1. hexagonal close-packed Os: GGA-PBE resistivity times mean free path, ρλ (in the basal plane) 6.511 10⁻¹⁶ Ω m², resistivity times mean free path, ρλ (along c) 4.371 10⁻¹⁶ Ω m²
2. epsilon-TiH2 (I4/mmm): GGA-PBEsol resistivity times mean free path, ρλ (in the basal plane) 15.78 10⁻¹⁶ Ω m², resistivity times mean free path, ρλ (along c) 13.54 10⁻¹⁶ Ω m²
3. TiCu (P4/nmm), on the lattice of TiAu: r²SCAN resistivity times mean free path, ρλ (in the basal plane) 11.70 10⁻¹⁶ Ω m², resistivity times mean free path, ρλ (along c) 23.48 10⁻¹⁶ Ω m²
4. NiAs-type PdSb, +3% biaxial strain in the (0001) plane, other dimensions held: GGA-PBEsol resistivity times mean free path, ρλ (in the basal plane) 9.754 10⁻¹⁶ Ω m², resistivity times mean free path, ρλ (along c) 10.80 10⁻¹⁶ Ω m², energy relative to the unstrained cell 28.44 meV/atom, mean in-plane stress, positive in tension 6.889 GPa
5. AuCu3-type YIn<sub>3</sub> (Pm-3m), +1% biaxial strain in the (001) plane: r²SCAN resistivity times mean free path, ρλ (in the basal plane) 12.13 10⁻¹⁶ Ω m², resistivity times mean free path, ρλ (along c) 10.37 10⁻¹⁶ Ω m², energy relative to the unstrained cell 1.971 meV/atom, mean in-plane stress, positive in tension 1.226 GPa
6. Ru<sub>2</sub>Pt (P-3m1): rev-vdW-DF2 resistivity times mean free path, ρλ (in the basal plane) 3.897 10⁻¹⁶ Ω m², resistivity times mean free path, ρλ (along c) 8.170 10⁻¹⁶ Ω m²
7. NbAl (I41/amd): r²SCAN resistivity times mean free path, ρλ (in the basal plane) 17.92 10⁻¹⁶ Ω m², resistivity times mean free path, ρλ (along c) 8.241 10⁻¹⁶ Ω m²
8. B2 AgCd, +2.4% uniaxial strain along [111]: GGA-PBEsol resistivity times mean free path, ρλ (in the basal plane) 8.928 10⁻¹⁶ Ω m², resistivity times mean free path, ρλ (along c) 8.750 10⁻¹⁶ Ω m², uniaxial stress, positive in tension 2.038 GPa
9. hcp Hf (P6<sub>3</sub>/mmc), -1% biaxial strain in the (0001) plane: GGA-PBEsol resistivity times mean free path, ρλ (in the basal plane) 15.56 10⁻¹⁶ Ω m², resistivity times mean free path, ρλ (along c) 11.09 10⁻¹⁶ Ω m², energy relative to the unstrained cell 3.011 meV/atom, mean in-plane stress, positive in tension -2.202 GPa
10. hcp Li, +3% uniaxial strain along [0001], other dimensions held: GGA-PBEsol resistivity times mean free path, ρλ (in the basal plane) 9.360 10⁻¹⁶ Ω m², resistivity times mean free path, ρλ (along c) 10.77 10⁻¹⁶ Ω m²
11. fcc Ti, +1.6% biaxial strain in the (111) plane, other dimensions held: GGA-PBEsol resistivity times mean free path, ρλ (in the basal plane) 5.355 10⁻¹⁶ Ω m², resistivity times mean free path, ρλ (along c) 5.675 10⁻¹⁶ Ω m², energy relative to the unstrained cell 6.901 meV/atom, mean in-plane stress, positive in tension 4.061 GPa
12. 4H-Ag (P6<sub>3</sub>/mmc), -4.5% biaxial strain in the (0001) plane: GGA-PBEsol resistivity times mean free path, ρλ (in the basal plane) 7.822 10⁻¹⁶ Ω m², resistivity times mean free path, ρλ (along c) 8.802 10⁻¹⁶ Ω m², mean in-plane stress, positive in tension -15.01 GPa